{"compound": "ReTe2", "space_group": "Pa-3, cubic", "method": "PET-OMat-S (machine-learned potential)", "remark": "doubtful: it includes the strain energy of another functional's geometry", "energy relative to the trigonal prismatic (2H) structure [meV/atom]": 84.75}
{"compound": "3R-TaSe2", "system": "R3m starting geometry (form 1)", "method": "rev-vdW-DF2", "remark": "doubtful: it includes the strain energy of another functional's geometry", "energy relative to the trigonal prismatic (2H) structure [meV/atom]": -2.43}
{"compound": "3R-WS2", "space_group": "R3m", "method": "PBE+D3(BJ)", "energy relative to the trigonal prismatic (2H) structure [meV/atom]": 0.37}
{"compound": "1T-WTe2", "space_group": "P-3m1, trigonal", "method": "DFT (r2SCAN)", "remark": "doubtful: it includes the strain energy of another functional's geometry", "energy relative to the trigonal prismatic (2H) structure [meV/atom]": 209.0}
{"compound": "1T-TaS2", "space_group": "P-3m1", "method": "DFT-LDA", "remark": "doubtful: it includes the strain energy of another functional's geometry", "energy relative to the trigonal prismatic (2H) structure [meV/atom]": 23.21}